## tetragonal SrTiO$_{3}$ (I4/mcm), Tc incorporated on the Ti sublattice (TcTi), charge -1, spin 1, about C2h symmetry, nucleus: Ti with 6 O at 1.92 to 1.99 Å, 3.9 Å from the atom with the most spin, mean of 2 alike
HSE06 results
remark: hardly checked against measurements for such a metal; some of the distortion may be the host's own
principal titanium-47 hyperfine parameter closest to zero: 0.99 MHz
principal titanium-47 hyperfine parameter of intermediate magnitude: 1.38 MHz
principal value of A(⁴⁷Ti) with the largest magnitude: 1.45 MHz
core-polarization contribution to the ⁴⁷Ti isotropic hyperfine coupling: 0.73 MHz

## rutile (TiO$_{2}$), Ta incorporated on the Ti sublattice (TaTi), charge 0, spin 1/2, about C2v symmetry, nucleus: Ti with 6 O at 1.93 to 2.00 Å, 3.56 Å from the atom with the most spin, mean of 2 alike
HSE06 results
remark: hardly checked against measurements for such a metal; the defect's images may have set the spin's place; much of the isotropic part may be the PAW potential's error; the orbital term is left out, and may be large
principal titanium-47 hyperfine parameter closest to zero: -1.98 MHz
principal titanium-47 hyperfine parameter of intermediate magnitude: -2.29 MHz
principal value of A(⁴⁷Ti) with the largest magnitude: -3.33 MHz
core-polarization contribution to the ⁴⁷Ti isotropic hyperfine coupling: 1.05 MHz